[optB88-vdW//rev-vdW-DF2] reaction Ta(N(CH3)2)* + H* → Ta* + HN(CH3)2* on N-terminated ε-TaN(10-11) (remark: the same calculation in rev-vdW-DF2 missed its lab check; the saddle is only one stage's, and another may be higher; DFT didn't follow the whole path): activation barrier with respect to the separately adsorbed reactants = 2.35 eV
[HSE06 on r2SCAN geometries] Ga₂O₃ (amorphous), O atom (bonded to 3 Ga; 3.67 Å from the defect) at an O vacancy holding one H (charge +1; as H on metal; the missing O was bonded to 3 Ga; nearest metals Ga at 1.7 Å, Ga at 2.0 Å, Ga at 2.0 Å, Ga at 2.9 Å and Ga at 3.1 Å) (remark: such values missed their lab check; a learned potential made the glass; the sign means little, as η is near 1): ¹⁷O quadrupole coupling constant (C_Q) = -2.88 MHz
[r2SCAN+rVV10] H₂S adsorbed on the clean Mo(110) surface, coverage 0.89 per nm², intact (remark: this method missed its lab check; at best metastable, as a reacted form is lower in r2SCAN+rVV10): ΔE_ads (negative means binding) = -1.35 eV
[DFT (LDA)] wz-GaN:Zn,Zr with 4.17% Zn and 4.17% Zr as percentages of all cation sites, stress-free, one quasi-random Ga44Zn2Zr2N48 cell (remark: not checked against measurements): open-circuit longitudinal sound velocity along the c axis = 7.84 km s⁻¹
[LC-ωPBE-D3(BJ)/SMD//B3LYP-D4] Ge(GeH₃)(OH)₂-GeH₃/H2O etch reaction (germanium cluster model, Ge-Ge bond breaking, H₃PO₄-assisted, aqueous), 3 further explicit waters, etchant at 1 mol/L, direct path with no adduct (remark: this method missed its lab check; in ωB97M-V/SMD it lies below a neighboring minimum, so is no barrier from that side): G_rel of TS1 (Ge-O formation, Ge-Ge scission, H transfer, T = 25 °C, isolated reactants as zero) = 148.0 kJ mol⁻¹
[r2SCAN+rVV10 on rescaled rev-vdW-DF2 geometries] O_Rh in the first atomic plane of stepped Rh(211), O relaxes off the site (remark: the same calculation in rev-vdW-DF2 missed its lab check on pure metals; the slab may have a lower magnetic state): reaction energy for substituting O for Rh, consuming H₂O(g) and releasing H₂(g) and Rh(s) = 0.55 eV, segregation energy E_seg with respect to the same type of site at a depth of 4.5 Å (negative if this site is favoured) = -3.08 eV
[ωB97M(2)//PBE0-D3(BJ)] the gas-phase reaction Sn(NiPr2)4 → Sn(NiPr2)3 + NiPr2 (remark: not checked against measurements): ΔH_diss(298 K) of the bond = 206.0 kJ mol⁻¹
[DFT-r2SCAN] sulfur-doped GaAs (F-43m) with a dopant concentration of 6.9×10²⁰ atoms/cm³ (3.12% of the arsenic replaced), periodic array of neutral dopants, at the undoped r2SCAN lattice (remark: not checked against measurements): shift of the Fermi level relative to the conduction band edge due to spin-orbit coupling (rigid-band undoped host, same electron count) = -0.001 eV
[B2GP-PLYP-D3(BJ)//ωB97X-D3(BJ)] e + HfCl(NH₂) → Cl + Hf(NH₂)+ + 2e (dissociative ionization, gas phase) (remark: not checked against measurements; the spin-orbit correction may lower a closed shell slightly too much): 0 K thermochemical threshold energy = 11.52 eV
[harmonic transition-state theory on RPBE//rev-vdW-DF2] the reaction SiCl2OH* → SiCl2* + OH* on Ru/Si-terminated CsCl-type RuSi(110): log10 of the forward rate coefficient in s⁻¹ at 200 °C = 2.7, log10 of the forward rate coefficient in s⁻¹ at 300 °C = 4.5, log10 of the forward rate coefficient in s⁻¹ at 400 °C = 5.7, log10 of the backward rate constant in site⁻¹ s⁻¹ at 300 °C and unit coverages = 9.5
[HSE06-D3(BJ)//r2SCAN+rVV10] Si0.5Ge0.5(100)-(2×1), with one H on each dimer atom, etch step (*Ge)2(*SiH)GeH + I(g) → (*Ge)2(*SiH)Ge• + HI(g) (I• taking H), 1.22 nm² cell (remark: not checked against measurements; one random arrangement of the alloy; without the halogen atom's spin-orbit coupling): reaction energy at infinite separation of both reactants and products = -0.24 eV
[r2SCAN with a full core hole] a-InZnO (In:Zn = 1:1), O atom (neighbours Zn at 1.94 Å (which has 4 O), Zn at 1.97 Å (4 O), In at 2.13 Å (6 O); 2.43 Å from the defect) at an O vacancy (charge +2; the missing O was bonded to 4 In; nearest metals In at 2.1 Å, In at 2.3 Å, In at 2.3 Å, In at 2.6 Å and Zn at 3.0 Å) (remark: such values missed their lab check; a learned potential made the glass): O K-edge XAS onset shift vs. the same atom in the defect-free structure = -0.62 eV, O K-edge XANES centroid shift (same atom, with defect minus without) = -0.18 eV
[ωB97M-V//r2SCAN+rVV10 with a CCSD(T) cluster correction] Si(100)-(2×1), with one H on each dimer atom, reaction Si-H* + Si(nPr)Cl3 → Si-Si(nPr)Cl2* + HCl (ligand exchange on a hydrogen-ended surface), 1.18 nm² cell (remark: not checked against measurements): E_ads of the unreacted molecule (negative = bound) = -0.46 eV, E_rxn (separated products vs. separated reactants) = 0.36 eV, E(adsorbed products) − E(separated reactants), before desorption = 0.15 eV, energy required to desorb the gaseous product = 0.21 eV
[PBEsol (partly with r2SCAN force constants) + T-matrix and Boltzmann transport] rutile SnO2 (P42/mnm), N on O's site, charge -1, no free-carrier scattering, 1e20 defects/cm³ (remark: the same calculation in r2SCAN missed its lab check on dopants that give free carriers; the defect's scattering is probably a little low): average rate of phonon scattering by defects at 1.5 THz = 0.084 ns⁻¹, average rate of phonon scattering by defects at 2 THz = 0.35 ns⁻¹, average rate of phonon scattering by defects at 3 THz = 21 ns⁻¹, average rate of phonon scattering by defects at 4 THz = 23 ns⁻¹, average rate of phonon scattering by defects at 6 THz = 34 ns⁻¹, average rate of phonon scattering by defects at 8 THz = 16 ns⁻¹
[rev-vdW-DF2//r2SCAN+rVV10] HF adsorbed on zinc-blende ZnS(110), with one H2S for each top Zn, a third of them split into SH and H, coverage 0.82 per nm², intact (remark: not checked against measurements; the surface is metastable, as it has a lower form): ΔE_ads (negative means binding) = -0.52 eV
[DFT-PBEsol] hydroxylated α-Al₂O₃(0001) with a bridging OH density of 15.3 nm⁻², band of the Hf-O stretch of O bonded to C and Hf (mixed with the motion of the slab's own bonds; one mode per cell) at the reacting site after the step O-H* + Hf(OMe)4 → O-Hf(OMe)3* + MeOH, 1.4 nm² cell (remark: the product may have lower forms): bond length averaged over the stretching bonds = 2.018 Å
[DFT-r2SCAN] amorphous In-Ga-Zn oxide (In:Ga:Zn = 4:1:1), O atom (bonded to 2 In and 1 Ga; 2.72 Å from the defect) at interstitial H (charge -1; as H on metal; nearest metals In at 1.8 Å, In at 1.9 Å, Zn at 3.1 Å, In at 3.3 Å and Ga at 3.3 Å) (remark: not checked against measurements; a learned potential made the glass; usually not the lowest form at this charge; without the cell's charged background, about 0.2 eV higher per unit of positive charge; with the core hole its sign may differ): initial-state O 1s binding energy relative to the average for oxygen in the defect-free film = -0.04 eV, change in the atom's initial-state O 1s binding energy on introducing the defect = -0.01 eV
[DFT-r2SCAN] amorphous phase of In-Ga-Zn-O with 1:3:2 cation stoichiometry, O atom (bonded to 2 Ga and 1 Zn; 2.94 Å from the defect) at an O vacancy holding one H (charge -1; as H on metal; the missing O was bonded to 2 Ga and 1 Zn; nearest metals Zn at 1.2 Å, Ga at 1.8 Å, Ga at 2.2 Å, Zn at 3.1 Å and Zn at 3.6 Å) (remark: not checked against measurements; a learned potential made the glass; metals trap two of the electrons, and in HSE06 such forms are almost never as stable as charge +1; includes a lasting rearrangement of the glass; without the cell's charged background, about 0.2 eV higher per unit of positive charge; with the core hole its sign may differ): initial-state O 1s binding energy relative to the average for oxygen in the defect-free film = -0.37 eV, change in the atom's initial-state O 1s binding energy on introducing the defect = -0.23 eV
[RPBE//rev-vdW-DF2] NH₂NH(ads) on PhEt/Ru(0001) (PhEt coverage 1.3 nm⁻²), 1.59 nm² cell, PhEt: ethylbenzene (remark: the same calculation in rev-vdW-DF2 missed its lab check on clean surfaces; the clean surface's cell may differ in width): adsorption energy difference from the bare surface (positive if weaker) = 0.34 eV
[DFT (LDA)] polar Pca2₁ ZrO₂ containing Mg on 3.12% of cation sites together with compensating O-site vacancies on 1.56% of O sites, (111) film at -1% biaxial strain, one quasi-random Zr31MgO63 cell, uniform polarization reversal with the polar and spacer layers swapping roles (remark: not checked against measurements): polarisation switching barrier = 41.6 meV per formula unit, reaction energy of polarization switching, E_final − E_initial, without dopant rearrangement = 25.3 meV per formula unit, spontaneous polarization Ps (half the switched charge along c) = 53.7 μC cm⁻²
[r2SCAN+rVV10] Ca-doped, O-deficient tetragonal ZrO₂ (P42/nmc) with Ca on 3.12% of cation sites and compensating vacancies on 1.56% of O sites, clamped to the polar phase's (111) plane at +1% biaxial strain, in its own lowest orientation, one quasi-random Zr31CaO63 cell: average Born effective charge of Ca = 2.53 e, average Born effective charge of Zr = 5.40 e, average Born effective charge of O = -2.70 e
[ωB97X-D3(BJ)] gaseous Li(OH)⁻, doublet, anion of: hydroxolithium (remark: more diffuse functions might bind the anion more): Hirshfeld charge of the lithium atom = -0.39 e, Hirshfeld charge of the hydroxo ligand = -0.61 e, net Hirshfeld spin population at the Li site = 0.99, OH ligand Hirshfeld spin population = 0.01
[ωB97M-V without VV10//ωB97X-D3(BJ)] gaseous YOCl, name: chlorooxoyttrium: electric dipole moment = 7.41 D
[transition-state theory on ωB97M(2)//PBE0-D3(BJ) with Lindemann falloff] gas-phase reaction Hf(CH3O)(MeCp)2(CH3) → Hf(cyclo[C(CH2)CHCHCHCH])(MeCp)(CH3) + CH3OH (remark: the same calculation in ωB97M-V missed its lab check on main-group rates; the saddle lies below the separated products): log10 of the rate constant in s⁻¹ at 300 °C in 100 Pa of N₂ = -6.0
[ωB97M-V//ωB97X-D3(BJ)] gaseous ClF2, name: chlorine difluoride (remark: not checked against measurements): vertical ionization potential = 12.70 eV, adiabatic ionization energy = 10.69 eV, EA_vert = 3.50 eV, adiabatic electron affinity Eea = 4.64 eV, VDE (anion) = 5.23 eV
[rev-vdW-DF2//r2SCAN+rVV10] TiCl₄ on H-terminated Ge(111), all top-layer Ge dangling bonds capped by H, coverage 0.80 per nm², intact (remark: not checked against measurements; the gap nearly closes, so it's sensitive to the cell and method): ΔE_ads (negative means binding) = -0.29 eV
[ωB97M-V/SMD//B3LYP-D4] the aqueous cleavage of the Si-C bond of Si(OH)2-CH2 in the ring Si(OH)2CH2(SiH2CH2)2 (a cluster model of SiC or SiCO) by F⁻, 3 further explicit waters, etchant at 1 mol/L, associative path (remark: this method missed its lab check; the change with temperature is unreliable): Gibbs free energy barrier at 80 °C (largest rise from the reactants or any preceding minimum) = 156.5 kJ mol⁻¹, decadic logarithm of the Eyring–Polanyi rate per bond in s⁻¹ at 80 °C with etchant at 1 mol dm⁻³ = -10.3
[PBE0-D3(BJ)] gas-phase reaction AlCl2(NMe2) → AlHCl2 + MeN=CH2: magnitude of the imaginary frequency at the transition state = 564 1/cm, transition-state C-H bond length (bond being broken) = 1.774 Å, transition-state Al-N bond length (bond being broken) = 1.929 Å, dTS(Al-H), forming bond = 1.694 Å
[r2SCAN-D4/SMD//B3LYP-D4 with no outer waters and a literature proton hydration energy] the aqueous equilibrium [Co(H2O)6]²⁺ ⇌ [Co(OH)(H2O)5]⁺ + H⁺ (remark: the same calculation in ωB97M-V/SMD missed its lab check; the method's mean absolute error on like measurements is 4.0 log units): acidity constant pK_a at 25 °C = 8.4
[ωB97X-D3(BJ)] the transition state of the gas-phase ligand exchange IrCl(CO)3 + Zn(C2H5)2 → Ir(C2H5)(CO)3 + Zn(C2H5)Cl, singlet path: breaking Ir–Cl bond length = 2.36 Å, Mayer bond order of the breaking Ir–Cl bond = 0.63, breaking Zn–C bond length = 2.00 Å, Mayer bond order of the breaking Zn–C bond = 0.90, incipient Ir–C bond distance = 3.04 Å, Ir–C Mayer bond order (forming bond) = 0.07
[PBEsol + Boltzmann transport] SrNi₂Ge (No. 194) (remark: the same calculation in r2SCAN missed its lab check): phonon-limited electrical resistivity along a at 673 K = 18.6 μΩ·cm, phonon-limited electrical resistivity along c at 673 K = 235 μΩ·cm, phonon-limited electrical resistivity at 673 K, averaged over directions = 26.9 μΩ·cm
[r2SCAN + SOC] Sc₂Rh₅GaB₂ (No. 127), r2SCAN structure: product of bulk resistivity and electron mean free path for current along a, with constant mean free path = 42.8 ×10⁻¹⁶ Ω m², (ρ₀λ)_c, constant mean free path = 18.1 ×10⁻¹⁶ Ω m², ρ×λ figure of merit (constant mean free path, from the isotropic average of the conductivity tensor) = 29.4 ×10⁻¹⁶ Ω m²